Relaxed structures from a DFT study of these cases:
- Cu on In's site with added H near the interface of amorphous HfO2 on amorphous In2O3
- Cu on In's site near the interface of amorphous HfO2 on amorphous In2O3

They can include metastable forms and reference structures, such as a clean host or a free molecule. Learned potentials proposed many of the starting structures, and made any amorphous part.

A periodic cell (CuHHf40In51O158, charge -1), relaxed in r2SCAN:
251
Lattice="11 0 0 0 11 0 0 0 26.2338" pbc="T T T"
O 10.905 9.507 0.019
O 9.537 7.15 0.227
Hf 7.72 8.203 0.201
O 5.909 9.513 0.18
Hf 5.506 5.573 0.31
O 0.044 4.613 0.401
In 9.875 0.268 0.617
O 1.097 0.847 0.569
O 3.874 6.586 0.62
O 7.769 0.886 0.731
In 1.813 5.78 0.675
O 2.75 3.732 0.996
O 2.86 9.691 1.125
In 5.762 0.38 1.354
In 0.797 2.945 1.421
O 3.806 1.311 1.583
In 4.437 8.395 1.618
O 6.49 7.303 1.695
O 8.691 9.324 1.671
O 9.929 2.021 1.875
In 10.713 8.356 1.942
In 7.957 2.923 2.034
O 5.602 4.656 2.065
O 1.51 7.311 2.175
In 2.161 0.162 2.461
O 6.128 2.044 2.617
In 4.209 3.124 2.684
O 1.044 4.785 2.901
O 8.309 4.834 2.873
O 5.581 10.052 3.041
O 0.224 10.2 3.071
O 1.392 1.966 3.278
In 7.46 9.124 3.318
In 6.547 5.936 3.447
In 10.169 5.321 3.643
O 4.29 7.504 3.556
O 10.03 7.447 3.774
In 10.291 1.444 3.9
In 2.388 6.47 3.87
O 8.265 2.096 4.083
O 3.527 4.55 4.183
In 6.348 0.983 4.523
O 2.694 10.528 4.488
O 4.326 2.047 4.598
O 7.17 7.561 4.576
In 1.621 3.608 4.66
O 10.477 3.422 4.767
O 7.936 10.498 4.785
In 4.272 9.035 5.039
In 0.828 9.596 5.055
O 6.454 4.942 5.364
O 2.281 8.05 5.421
In 8.33 3.535 5.634
O 1.313 5.572 5.62
O 10.717 0.462 5.662
O 9.261 5.445 5.716
In 8.995 7.476 5.688
In 4.825 3.67 5.84
O 5.106 10.799 6.001
In 3.201 0.877 6.09
O 6.69 2.337 6.235
O 1.849 2.531 6.432
O 10.383 8.881 6.469
In 8.991 10.528 6.573
O 4.701 7.951 6.859
In 10.822 4.854 7.055
In 6.085 6.274 7.058
In 2.658 6.688 7.08
O 4.234 5.165 7.235
O 7.63 7.726 7.284
O 9.659 3.03 7.423
In 0.339 1.539 7.523
O 4.253 2.265 7.51
O 1.842 10.837 7.554
In 5.991 1.091 7.753
O 7.388 10.486 7.894
O 1.648 4.968 8.198
O 10.306 6.534 8.218
O 10.084 0.075 8.362
O 7.403 4.943 8.448
In 5.855 9.043 8.381
In 3.06 3.557 8.614
In 0.335 9.168 8.573
O 1.838 7.675 8.737
O 4.628 10.772 8.931
In 8.459 6.962 9.055
In 8.587 3.297 9.341
O 5.956 7.133 9.301
O 1.534 2.139 9.365
In 2.623 0.267 9.532
O 7.022 1.68 9.515
O 9.54 8.817 9.694
In 0.727 5.983 9.774
O 10.353 4.326 9.871
In 8.556 10.806 9.891
In 6.06 5.096 10.08
O 4.201 4.237 10.188
H 3.121 7.354 10.17
O 6.637 9.661 10.432
O 1.269 9.979 10.441
In 5.602 0.5 10.772
O 9.455 1.709 10.779
In 0.303 2.911 11.053
O 8.199 6.854 11.096
O 3.304 7.325 11.131
O 3.649 0.998 11.245
O 7.605 4.091 11.206
Cu 5.984 7.95 11.3
O 1.65 4.714 11.497
O 0.393 7.123 11.482
In 9.594 8.223 11.801
O 5.707 6.03 11.932
In 1.838 8.637 11.915
In 3.671 5.331 11.987
O 8.883 10.214 12.053
In 8.128 2.465 12.361
O 6.64 0.974 12.462
O 0.994 1.665 12.711
O 10.144 3.729 12.839
In 7.705 5.681 12.783
In 3.123 2.089 12.909
In 0.186 5.522 12.982
In 10.464 0.098 13.115
O 4.37 3.664 13.17
O 5.783 8.725 13.151
O 0.125 9.13 13.275
In 7.199 10.19 13.412
O 9.457 6.839 13.493
O 3.048 9.073 13.52
O 9.217 1.587 13.968
O 7.154 3.505 14.077
O 3.946 6.101 14.145
O 1.467 4.072 14.265
O 3.632 1.007 14.582
Hf 0.087 2.694 14.573
O 6.767 5.998 14.626
O 0.79 6.563 14.707
Hf 4.5 8.116 14.653
Hf 5.353 4.36 14.815
O 8.668 9.278 14.797
In 2.181 10.457 14.811
O 0.441 0.58 15.048
Hf 10.405 8.071 15.124
O 6.886 0.426 15.194
Hf 2.38 5.563 15.525
Hf 7.919 2.292 15.585
O 9.648 3.696 15.629
O 1.155 8.886 15.74
O 6.087 8.425 15.85
O 3.549 3.911 15.93
O 3.828 9.799 16.047
Hf 4.895 0.644 16.187
O 5.877 2.688 16.216
O 9.265 6.61 16.317
O 3.31 7.236 16.306
Hf 7.136 6.896 16.442
O 9.122 0.951 16.586
O 0.88 2.461 16.571
Hf 8.093 10.188 16.559
O 5.654 5.431 16.717
O 10.084 9.573 16.975
Hf 9.386 4.794 17.288
Hf 0.071 0.774 17.378
O 1.69 5.106 17.369
Hf 2.276 8.577 17.377
O 8.005 3.302 17.451
O 6.207 10.743 17.486
O 3.666 1.226 17.619
Hf 2.542 3.167 17.634
O 7.852 8.438 17.751
O 1.565 10.479 17.854
Hf 6.212 4.058 17.993
O 0.657 7.552 18.147
O 7.635 5.674 18.238
O 4.377 3.495 18.546
O 10.586 4.489 18.797
Hf 9.925 8.664 18.813
O 8.438 10.457 18.823
O 1.498 1.717 18.944
O 10.092 1.577 19.032
Hf 6.55 9.709 19.136
O 3.178 9.076 19.203
Hf 2.923 0.195 19.372
Hf 1.195 5.872 19.377
O 5.836 7.863 19.372
O 2.116 3.94 19.629
O 3.14 6.306 19.577
O 9.066 7.217 19.893
O 4.958 10.761 19.918
Hf 0.242 2.962 20.126
O 6.122 4.509 20.077
Hf 7.148 6.435 20.218
O 10.496 9.928 20.244
Hf 8.937 0.642 20.427
Hf 4.083 3.701 20.52
Hf 4.029 7.697 20.522
O 7.202 1.828 20.585
O 0.52 7.452 20.672
O 3.661 1.741 20.781
O 7.181 10.264 21.061
O 0.29 4.951 21.189
O 1.933 10.779 21.203
O 9.585 2.523 21.325
O 8.43 5.161 21.286
Hf 5.629 0.804 21.547
O 5.491 6.692 21.535
Hf 0.86 9.13 21.746
Hf 7.45 3.513 21.825
Hf 9.898 6.564 21.844
O 1.097 2.509 21.99
O 3.203 4.755 21.98
O 7.818 7.624 21.978
O 5.375 2.88 22.143
O 2.792 8.075 22.06
O 9.333 0.154 22.363
O 10.026 8.559 22.642
O 4.261 10.95 22.725
Hf 2.48 1.09 22.826
Hf 8.057 9.589 22.877
Hf 1.317 4.48 23.033
O 6.476 4.798 23.2
Hf 10.242 1.822 23.275
O 0.62 6.478 23.251
Hf 6.551 6.811 23.401
O 6.793 0.331 23.499
O 8.209 2.76 23.479
Hf 4.449 4.428 23.617
O 6.186 8.84 23.626
O 0.817 0.621 23.794
O 3.006 2.846 23.82
O 1.177 9.055 23.831
O 9.156 6.321 23.876
O 10.741 3.697 24.003
O 4.618 6.452 24.042
Hf 2.655 7.332 24.032
O 2.527 5.261 24.49
Hf 5.06 10.318 24.535
Hf 10.494 7.903 24.691
O 8.609 9.053 24.797
O 3.151 0.447 24.871
O 3.557 8.941 24.885
O 9.392 1.135 25.005
Hf 7.471 1.798 25.105
In 9.426 4.841 25.375
O 4.98 3.936 25.516
O 6.909 6.581 25.461
O 5.51 1.174 25.561
O 1.317 7.409 25.631
Hf 1.836 10.078 25.596
In 3.56 2.268 25.879
O 7.904 3.592 26.155

A periodic cell (CuHHf40In51O158, charge +3, net moment 2 μB), relaxed in r2SCAN:
251
Lattice="11 0 0 0 11 0 0 0 26.2338" pbc="T T T"
O 10.889 9.514 0.02
Hf 7.716 8.174 0.235
Hf 5.513 5.537 0.284
O 9.521 7.191 0.293
O 5.84 9.501 0.26
O 10.959 4.588 0.43
O 3.829 6.501 0.548
In 9.832 0.253 0.622
O 1.081 0.855 0.554
O 7.739 0.889 0.736
In 1.759 5.724 0.672
O 2.721 3.707 0.984
O 2.799 9.713 1.125
In 5.744 0.374 1.391
In 0.773 2.909 1.369
In 4.321 8.331 1.426
O 3.801 1.306 1.59
O 6.471 7.252 1.659
O 8.663 9.376 1.693
O 9.921 2.003 1.875
In 10.711 8.386 1.915
In 7.946 2.87 2.014
O 5.577 4.65 2.057
O 1.496 7.329 2.123
In 2.151 0.189 2.458
O 6.119 2.056 2.643
In 4.212 3.104 2.681
O 1.032 4.824 2.88
O 8.244 4.691 3.107
O 0.209 10.246 3.088
O 1.387 1.996 3.272
O 5.645 10.207 3.251
In 6.48 5.962 3.418
O 4.259 7.534 3.416
In 7.482 9.181 3.354
In 10.156 5.385 3.583
O 9.997 7.5 3.744
In 2.376 6.493 3.801
In 10.325 1.444 3.893
O 8.283 1.954 4.073
O 3.523 4.532 4.167
O 7.129 7.575 4.532
O 2.711 10.587 4.504
In 6.369 0.962 4.567
O 4.38 2.002 4.649
In 1.594 3.644 4.627
O 10.446 3.466 4.763
In 4.258 9.072 4.867
In 0.822 9.631 5.037
O 7.882 10.39 5.015
O 2.262 8.089 5.331
In 8.287 3.626 5.389
O 6.404 5.004 5.374
O 1.3 5.627 5.555
In 8.955 7.58 5.645
O 10.746 0.513 5.696
O 9.205 5.543 5.664
In 4.799 3.711 5.806
In 3.25 0.894 6.13
O 6.74 2.399 6.216
O 5.135 10.693 6.196
O 1.905 2.614 6.422
O 10.399 8.923 6.494
O 4.644 7.923 6.682
In 9.03 10.607 6.676
In 10.757 4.985 6.947
In 6.058 6.348 7.027
In 2.641 6.73 6.987
O 4.199 5.211 7.229
O 7.55 7.955 7.193
In 0.369 1.674 7.48
O 4.256 2.345 7.496
O 9.697 3.159 7.459
O 1.95 10.925 7.599
In 5.763 9.39 7.847
In 6.085 1.448 7.93
O 1.536 5.039 8.126
O 7.493 10.822 8.236
O 10.092 6.515 8.28
O 10.249 0.137 8.354
In 2.973 3.647 8.492
In 0.457 9.269 8.518
O 7.278 5.279 8.592
O 1.826 7.695 8.666
O 4.787 0.007 9.056
In 8.274 7.241 9.06
O 5.991 7.799 9.197
O 1.493 2.234 9.342
In 8.7 3.592 9.311
In 2.672 0.431 9.571
O 6.731 2.53 9.58
In 0.66 6.07 9.697
O 9.605 8.898 9.676
In 8.9 10.974 9.944
H 3.29 7.604 10.047
O 4.018 4.295 10.145
In 6.015 4.543 10.132
O 10.357 4.479 10.15
O 1.346 10.048 10.373
O 9.397 1.922 10.634
In 5.497 0.702 10.932
O 3.536 7.607 10.996
In 0.365 2.905 11.091
Cu 5.801 7.928 11.062
O 7.763 7.478 11.178
O 3.558 1.255 11.317
O 7.732 4.387 11.378
O 0.455 7.198 11.433
O 1.64 4.779 11.517
O 6.043 9.735 11.484
O 5.614 6.107 11.614
In 9.659 8.317 11.772
In 1.901 8.723 11.843
In 3.608 5.43 11.924
O 8.976 10.329 11.964
O 6.824 1.229 12.345
In 8.305 2.692 12.431
In 7.513 5.996 12.731
O 0.939 1.585 12.763
O 10.228 3.697 12.914
In 0.148 5.547 12.89
In 3.011 2.306 13.057
O 4.457 3.795 13.136
O 0.215 9.062 13.249
In 7.196 10.341 13.209
O 9.401 6.846 13.328
O 3.159 9.191 13.426
In 10.355 10.928 13.456
O 6.114 8.547 13.844
O 3.493 6.338 13.892
O 9.255 1.581 14.015
O 7.234 3.402 14.238
O 1.637 3.898 14.177
O 6.43 5.958 14.508
O 3.695 1.021 14.569
Hf 0.136 2.645 14.585
O 8.88 9.45 14.594
Hf 4.236 8.062 14.681
O 0.619 6.332 14.799
In 2.233 10.498 14.792
Hf 5.44 4.131 14.871
O 6.931 0.322 15.114
Hf 10.425 7.999 15.131
O 0.494 0.549 15.173
O 6.308 8.469 15.329
Hf 2.354 5.451 15.476
Hf 7.989 2.141 15.665
O 9.695 3.558 15.701
O 1.219 8.832 15.672
O 3.595 3.863 15.903
O 9.066 6.404 16.134
O 3.835 9.701 16.053
Hf 4.932 0.623 16.21
O 5.912 2.526 16.283
O 3.38 7.122 16.315
Hf 7.102 6.717 16.389
Hf 8.107 10.023 16.48
O 9.209 0.737 16.617
O 0.967 2.487 16.572
O 5.719 5.231 16.716
O 9.858 8.928 16.913
Hf 9.376 4.707 17.302
Hf 0.15 0.863 17.435
O 1.768 5.052 17.363
Hf 2.314 8.537 17.379
O 8.06 3.172 17.523
O 7.228 8.382 17.458
O 6.306 10.822 17.466
O 3.594 1.101 17.582
Hf 2.603 3.136 17.665
O 1.338 10.318 17.968
Hf 6.286 3.934 18.085
O 0.777 7.439 18.093
O 7.644 5.611 18.233
O 4.441 3.352 18.567
O 10.63 4.465 18.77
O 8.545 10.17 18.778
O 1.51 1.683 18.949
O 10.073 1.572 19.028
Hf 10.187 8.626 18.965
Hf 6.552 9.677 19.097
O 3.216 9.053 19.165
Hf 2.931 0.148 19.42
Hf 1.258 5.814 19.357
O 5.831 7.876 19.489
O 2.159 3.896 19.625
O 3.181 6.283 19.584
O 8.999 7.316 19.798
O 4.977 10.755 19.888
Hf 0.237 2.945 20.145
O 6.134 4.488 20.1
Hf 7.138 6.431 20.247
Hf 8.952 0.557 20.413
O 10.544 10.004 20.366
Hf 4.113 3.653 20.541
O 7.22 1.806 20.557
O 0.448 7.521 20.569
Hf 4.035 7.672 20.568
O 3.657 1.693 20.8
O 7.215 10.242 21.018
O 0.315 4.949 21.153
O 8.472 5.147 21.244
O 1.978 10.723 21.224
O 9.593 2.479 21.327
Hf 5.658 0.775 21.543
O 5.472 6.64 21.564
Hf 7.487 3.49 21.816
Hf 0.88 9.12 21.821
Hf 9.903 6.556 21.854
O 1.109 2.483 21.977
O 3.22 4.723 21.967
O 7.825 7.573 21.986
O 5.401 2.845 22.133
O 2.764 8.044 22.083
O 9.286 0.15 22.376
O 10.015 8.542 22.662
O 4.274 10.919 22.719
Hf 2.508 1.081 22.821
Hf 8.046 9.568 22.887
Hf 1.335 4.463 23.008
O 6.496 4.783 23.182
O 0.64 6.478 23.175
Hf 10.248 1.783 23.276
Hf 6.535 6.795 23.418
O 6.788 0.32 23.487
O 8.232 2.778 23.499
Hf 4.463 4.409 23.607
O 6.168 8.83 23.621
O 0.827 0.568 23.77
O 3.022 2.83 23.805
O 9.199 6.285 23.892
O 1.166 9.02 23.88
O 10.775 3.658 23.99
O 4.617 6.423 24.067
Hf 2.639 7.302 24.073
O 2.52 5.231 24.471
Hf 5.042 10.307 24.535
Hf 10.467 7.88 24.718
O 8.575 9.024 24.806
O 3.155 0.449 24.855
O 3.536 8.923 24.942
O 9.379 1.12 25.007
Hf 7.451 1.778 25.093
In 9.411 4.73 25.304
O 4.997 3.892 25.5
O 6.921 6.564 25.454
O 5.505 1.136 25.568
O 1.253 7.313 25.622
Hf 1.801 10.128 25.577
In 3.569 2.263 25.87
O 7.87 3.579 26.169

A periodic cell (CuHHf40In51O158, charge +2, net moment 1 μB), relaxed in r2SCAN:
251
Lattice="11 0 0 0 11 0 0 0 26.2338" pbc="T T T"
O 10.906 9.513 0.014
Hf 5.389 5.495 0.158
Hf 7.743 8.22 0.235
O 5.848 9.508 0.247
O 9.531 7.217 0.302
O 10.957 4.592 0.384
O 1.104 0.859 0.543
In 9.829 0.242 0.607
O 3.796 6.54 0.614
O 7.728 0.902 0.731
In 1.716 5.756 0.711
O 2.723 3.722 0.97
O 2.804 9.695 1.129
In 0.768 2.919 1.346
In 5.745 0.386 1.379
In 4.375 8.367 1.459
O 3.8 1.309 1.576
O 8.679 9.448 1.694
O 9.927 2.001 1.842
O 6.594 7.501 1.871
In 10.659 8.423 1.933
In 7.954 2.855 1.972
O 5.575 4.717 1.976
O 1.4 7.328 2.188
In 2.149 0.189 2.437
O 6.109 2.097 2.624
In 4.21 3.136 2.632
O 0.988 4.808 2.848
O 8.264 4.668 3.083
O 0.205 10.258 3.108
O 5.643 10.206 3.225
O 1.375 1.996 3.256
In 7.439 9.054 3.344
In 6.541 5.951 3.363
O 4.226 7.564 3.438
In 10.151 5.423 3.607
O 9.806 7.521 3.715
In 2.375 6.503 3.809
In 10.329 1.424 3.859
O 8.287 1.898 4.037
O 3.483 4.555 4.116
In 6.359 0.933 4.516
O 2.69 10.59 4.497
O 4.328 2.015 4.592
In 1.565 3.644 4.603
O 7.017 7.514 4.696
O 10.416 3.467 4.751
In 4.234 9.087 4.884
O 7.858 10.299 5.003
In 0.823 9.653 5.064
In 8.28 3.602 5.334
O 6.395 4.93 5.264
O 2.264 8.092 5.363
O 1.237 5.633 5.517
O 10.755 0.536 5.69
In 4.753 3.724 5.74
O 9.166 5.55 5.678
In 8.923 7.602 5.705
In 3.208 0.928 6.102
O 6.717 2.398 6.13
O 5.103 10.739 6.12
O 1.848 2.622 6.411
O 10.379 8.938 6.484
In 9.04 10.662 6.633
In 6.094 6.373 6.797
O 4.673 7.99 6.775
In 10.732 4.939 6.949
In 2.605 6.725 6.995
O 4.207 5.275 7.123
O 7.492 7.96 7.319
O 4.234 2.407 7.421
In 0.352 1.658 7.52
O 9.638 3.129 7.454
O 1.93 10.93 7.593
In 5.822 9.495 7.739
In 6.061 1.512 7.85
O 1.55 5.039 8.1
O 7.483 10.921 8.087
O 10.159 6.518 8.226
O 10.208 0.133 8.378
In 2.971 3.646 8.5
O 7.179 5.378 8.526
In 0.445 9.284 8.556
O 1.812 7.697 8.664
O 4.75 0.116 8.984
In 8.383 7.185 9.073
O 1.511 2.221 9.347
In 8.681 3.499 9.35
In 2.668 0.406 9.591
O 6.638 2.519 9.576
In 0.684 6.047 9.71
O 6.279 8.708 9.667
O 9.637 8.895 9.676
O 10.39 4.41 10.031
In 8.771 10.853 9.964
O 4.039 4.309 10.117
In 6.024 4.645 10.118
H 3.09 7.432 10.089
O 1.377 10.015 10.415
O 9.347 1.828 10.635
O 6.654 9.803 10.594
In 5.535 0.899 10.802
O 3.361 7.413 11.03
In 0.355 2.904 11.096
O 8.087 7.165 11.11
O 3.584 1.201 11.341
O 7.739 4.263 11.313
O 0.462 7.151 11.446
Cu 5.857 8.043 11.438
O 1.66 4.735 11.524
O 5.674 6.103 11.654
In 9.7 8.255 11.811
In 1.911 8.674 11.909
In 3.656 5.402 11.965
O 8.982 10.242 12.036
O 6.857 0.967 12.291
In 8.258 2.58 12.427
O 0.93 1.579 12.724
In 7.638 5.902 12.714
O 10.206 3.679 12.873
In 0.189 5.511 12.938
In 3.005 2.27 13.09
O 4.487 3.7 13.074
O 5.876 8.65 13.21
O 0.216 9.065 13.284
In 10.457 10.985 13.329
O 9.487 6.82 13.439
In 7.249 10.197 13.377
O 3.146 9.056 13.507
O 9.25 1.549 14.003
O 7.16 3.358 14.139
O 3.92 6.113 14.081
O 1.62 3.882 14.194
O 3.663 0.994 14.592
Hf 0.113 2.641 14.604
O 6.714 5.942 14.556
O 0.771 6.396 14.743
Hf 4.519 8.081 14.724
O 8.788 9.318 14.693
Hf 5.416 4.258 14.81
In 2.252 10.41 14.824
O 0.509 0.533 15.125
O 6.906 0.348 15.155
Hf 10.447 8.001 15.156
Hf 2.437 5.491 15.51
Hf 7.956 2.192 15.645
O 9.665 3.626 15.645
O 1.225 8.795 15.711
O 6.201 8.391 15.808
O 3.603 3.839 15.893
O 3.882 9.729 16.054
Hf 4.928 0.608 16.206
O 5.914 2.588 16.271
O 9.237 6.521 16.27
O 3.37 7.159 16.318
Hf 7.161 6.808 16.448
Hf 8.102 10.056 16.531
O 9.162 0.809 16.591
O 0.891 2.446 16.592
O 5.716 5.331 16.694
O 10.057 9.32 16.911
Hf 9.4 4.727 17.303
Hf 0.119 0.749 17.4
O 1.766 5.049 17.362
Hf 2.29 8.49 17.401
O 8.052 3.213 17.496
O 6.255 10.688 17.473
O 3.665 1.154 17.619
Hf 2.575 3.108 17.641
O 7.816 8.336 17.764
O 1.552 10.387 17.854
Hf 6.255 3.98 18.017
O 0.682 7.464 18.144
O 7.658 5.603 18.253
O 4.406 3.434 18.535
O 10.627 4.437 18.785
Hf 9.938 8.585 18.834
O 8.487 10.345 18.804
O 1.507 1.646 18.934
O 10.096 1.525 19.028
Hf 6.568 9.636 19.129
O 3.18 8.998 19.222
Hf 2.933 0.116 19.377
Hf 1.226 5.805 19.385
O 5.835 7.803 19.421
O 2.135 3.863 19.622
O 3.169 6.234 19.597
O 9.069 7.157 19.908
O 4.971 10.701 19.89
Hf 0.247 2.9 20.126
O 6.132 4.459 20.09
Hf 7.145 6.381 20.249
O 10.515 9.867 20.251
Hf 8.944 0.571 20.411
Hf 4.091 3.638 20.505
O 7.208 1.766 20.569
Hf 4.039 7.624 20.566
O 0.523 7.39 20.675
O 3.67 1.671 20.775
O 7.192 10.203 21.045
O 0.306 4.889 21.183
O 1.945 10.703 21.202
O 9.585 2.458 21.321
O 8.441 5.104 21.305
Hf 5.631 0.744 21.523
O 5.495 6.626 21.606
Hf 7.466 3.449 21.816
Hf 0.861 9.065 21.754
Hf 9.901 6.508 21.851
O 1.093 2.429 21.978
O 3.208 4.699 21.956
O 7.82 7.568 21.991
O 5.382 2.828 22.133
O 2.791 7.985 22.103
O 9.332 0.09 22.352
O 10.023 8.5 22.656
O 4.268 10.875 22.706
Hf 2.486 1.027 22.803
Hf 8.054 9.532 22.876
Hf 1.323 4.416 23.018
O 6.503 4.731 23.231
Hf 10.246 1.737 23.262
O 0.556 6.393 23.282
O 6.788 0.283 23.482
O 8.233 2.73 23.485
Hf 6.614 6.738 23.458
Hf 4.457 4.36 23.564
O 6.202 8.772 23.676
O 0.827 0.538 23.795
O 2.989 2.795 23.79
O 1.177 8.977 23.847
O 9.068 6.285 23.915
O 10.762 3.606 23.994
Hf 2.659 7.275 24.077
O 4.677 6.344 24.175
O 2.537 5.211 24.451
Hf 5.054 10.275 24.521
Hf 10.477 7.856 24.711
O 3.156 0.401 24.838
O 8.613 9.04 24.809
O 3.556 8.886 24.939
O 9.363 1.076 24.992
Hf 7.437 1.743 25.07
In 9.395 4.694 25.266
O 4.958 3.808 25.464
O 5.494 1.107 25.551
O 6.882 6.582 25.579
O 1.286 7.343 25.639
Hf 1.808 10.074 25.559
In 3.514 2.216 25.851
O 7.867 3.549 26.135

A periodic cell (CuHHf40In51O158, charge +2, net moment 1 μB), relaxed in r2SCAN:
251
Lattice="11 0 0 0 11 0 0 0 26.2338" pbc="T T T"
O 10.885 9.509 0.013
Hf 7.712 8.155 0.238
Hf 5.535 5.532 0.306
O 9.519 7.179 0.287
O 5.832 9.492 0.259
O 10.96 4.579 0.425
O 1.07 0.858 0.549
O 3.839 6.486 0.522
In 9.826 0.246 0.634
O 7.735 0.878 0.734
In 1.767 5.711 0.664
O 2.716 3.702 0.983
O 2.793 9.726 1.111
In 5.737 0.37 1.392
In 0.764 2.905 1.374
In 4.295 8.32 1.407
O 3.796 1.309 1.591
O 6.461 7.214 1.626
O 8.667 9.367 1.682
O 9.905 2.001 1.884
In 10.729 8.377 1.91
In 7.938 2.9 2.029
O 5.576 4.646 2.078
O 1.53 7.333 2.094
In 2.142 0.193 2.455
O 6.117 2.053 2.63
In 4.209 3.106 2.691
O 1.036 4.832 2.872
O 8.248 4.752 3.033
O 0.212 10.241 3.066
O 1.379 2.002 3.268
O 5.643 10.223 3.254
In 6.483 5.976 3.436
O 4.264 7.544 3.396
In 7.497 9.236 3.357
In 10.151 5.376 3.574
O 10.055 7.497 3.746
In 2.373 6.504 3.795
In 10.301 1.471 3.909
O 8.265 2.038 4.089
O 3.526 4.55 4.166
O 7.174 7.605 4.485
O 2.712 10.607 4.498
In 6.365 0.998 4.575
In 1.601 3.654 4.625
O 4.383 2.034 4.653
O 10.458 3.476 4.761
In 4.258 9.089 4.849
In 0.818 9.646 5.027
O 7.911 10.47 4.977
O 2.251 8.101 5.299
O 6.417 5.052 5.411
In 8.297 3.637 5.484
O 9.228 5.541 5.642
O 1.315 5.632 5.558
In 8.979 7.572 5.631
O 10.729 0.513 5.685
In 4.811 3.75 5.821
In 3.252 0.907 6.134
O 6.723 2.42 6.236
O 5.142 10.716 6.197
O 1.891 2.614 6.414
O 10.415 8.931 6.482
O 4.624 7.941 6.631
In 9.011 10.573 6.688
In 10.769 4.993 6.95
In 2.643 6.752 6.973
In 6.038 6.397 7.125
O 4.187 5.227 7.248
O 7.606 7.994 7.152
O 9.666 3.174 7.439
In 0.358 1.678 7.47
O 4.244 2.363 7.487
O 1.941 10.931 7.592
In 6.062 1.438 7.928
In 5.739 9.378 7.87
O 1.533 5.043 8.137
O 7.476 10.82 8.229
O 10.228 0.166 8.341
O 10.09 6.516 8.261
In 2.969 3.653 8.505
In 0.453 9.292 8.511
O 7.295 5.227 8.584
O 1.803 7.701 8.639
O 4.764 0.01 9.047
In 8.273 7.258 9.046
O 5.976 7.718 9.101
O 1.486 2.23 9.337
In 8.679 3.589 9.324
In 2.672 0.432 9.575
O 6.687 2.496 9.607
O 9.622 8.936 9.648
In 0.634 6.075 9.694
In 8.882 10.966 9.942
H 3.09 7.495 10.039
O 10.357 4.459 10.13
In 6.011 4.575 10.141
O 4.022 4.251 10.163
O 1.346 10.052 10.372
O 9.379 1.918 10.637
In 5.521 0.75 10.913
O 3.323 7.462 10.991
Cu 5.768 7.975 11.043
In 0.36 2.901 11.093
O 7.951 7.354 11.125
O 3.562 1.247 11.322
O 7.713 4.369 11.392
O 0.417 7.172 11.438
O 6.123 9.782 11.401
O 1.625 4.738 11.547
O 5.6 6.146 11.59
In 9.661 8.314 11.766
In 1.869 8.712 11.843
In 3.599 5.433 11.908
O 8.983 10.334 11.97
O 6.793 1.26 12.393
In 8.297 2.691 12.443
In 7.508 6.038 12.694
O 0.931 1.576 12.77
O 10.221 3.691 12.927
In 0.124 5.548 12.895
In 3.008 2.307 13.047
O 4.457 3.79 13.137
In 7.181 10.35 13.18
O 0.226 9.066 13.254
O 9.41 6.867 13.408
O 3.167 9.165 13.415
In 10.344 10.921 13.467
O 6.122 8.544 13.831
O 3.522 6.306 13.912
O 9.25 1.577 14.029
O 1.642 3.878 14.199
O 7.238 3.402 14.264
O 6.446 5.957 14.498
O 3.683 1.014 14.566
Hf 0.135 2.637 14.587
O 8.885 9.456 14.598
Hf 4.248 8.047 14.669
O 0.639 6.324 14.803
In 2.229 10.48 14.767
Hf 5.443 4.136 14.856
O 6.924 0.313 15.115
Hf 10.414 7.976 15.122
O 0.496 0.54 15.182
O 6.32 8.469 15.319
Hf 2.364 5.439 15.473
Hf 7.982 2.129 15.672
O 9.696 3.544 15.718
O 1.215 8.829 15.671
O 3.603 3.848 15.914
O 3.835 9.693 16.043
Hf 4.928 0.616 16.198
O 9.074 6.39 16.159
O 5.905 2.519 16.289
O 3.385 7.118 16.316
Hf 7.107 6.709 16.375
Hf 8.102 10.011 16.469
O 9.206 0.723 16.626
O 0.964 2.479 16.583
O 5.718 5.234 16.709
O 9.85 8.912 16.914
Hf 9.371 4.692 17.311
Hf 0.147 0.851 17.432
O 1.777 5.043 17.369
Hf 2.313 8.533 17.361
O 8.052 3.159 17.536
O 7.222 8.373 17.452
O 6.298 10.814 17.466
O 3.592 1.085 17.584
Hf 2.605 3.126 17.661
O 1.327 10.306 17.98
Hf 6.276 3.927 18.074
O 0.783 7.429 18.09
O 7.635 5.601 18.236
O 4.439 3.336 18.573
O 10.632 4.454 18.774
O 8.543 10.159 18.783
O 10.072 1.563 19.031
O 1.509 1.671 18.954
Hf 10.191 8.616 18.958
Hf 6.551 9.671 19.09
O 3.217 9.044 19.157
Hf 1.263 5.804 19.349
Hf 2.929 0.138 19.415
O 5.833 7.87 19.485
O 2.159 3.884 19.628
O 3.186 6.268 19.589
O 9.004 7.303 19.796
O 4.975 10.744 19.893
Hf 0.239 2.934 20.144
O 6.134 4.474 20.098
Hf 7.139 6.419 20.236
Hf 8.953 0.546 20.414
O 10.542 9.994 20.366
Hf 4.113 3.644 20.543
O 7.222 1.796 20.564
O 0.451 7.512 20.563
Hf 4.035 7.668 20.559
O 3.657 1.684 20.804
O 7.213 10.235 21.02
O 0.314 4.94 21.153
O 8.471 5.138 21.243
O 1.976 10.717 21.226
O 9.594 2.469 21.33
Hf 5.659 0.765 21.544
O 5.471 6.628 21.548
Hf 7.484 3.482 21.816
Hf 9.905 6.548 21.847
Hf 0.88 9.11 21.815
O 1.108 2.475 21.979
O 3.217 4.713 21.969
O 7.824 7.565 21.984
O 5.4 2.835 22.136
O 2.767 8.045 22.076
O 9.288 0.141 22.38
O 10.014 8.533 22.657
O 4.273 10.913 22.722
Hf 2.509 1.076 22.819
Hf 8.043 9.559 22.886
Hf 1.335 4.456 23.005
O 6.492 4.778 23.178
O 0.654 6.476 23.16
Hf 10.246 1.777 23.279
Hf 6.518 6.793 23.405
O 6.788 0.312 23.491
O 8.23 2.77 23.5
Hf 4.461 4.405 23.613
O 6.159 8.827 23.611
O 0.83 0.566 23.778
O 3.022 2.825 23.806
O 9.219 6.274 23.887
O 1.162 9.017 23.874
O 10.774 3.654 23.988
O 4.601 6.427 24.034
Hf 2.632 7.296 24.065
O 2.516 5.223 24.472
Hf 5.039 10.301 24.538
Hf 10.464 7.874 24.714
O 8.566 9.009 24.801
O 3.157 0.45 24.854
O 3.528 8.92 24.939
O 9.382 1.117 25.013
Hf 7.451 1.771 25.1
In 9.408 4.728 25.307
O 6.922 6.553 25.431
O 4.998 3.894 25.504
O 5.503 1.133 25.568
O 1.245 7.298 25.613
Hf 1.791 10.136 25.566
In 3.57 2.264 25.873
O 7.864 3.577 26.168
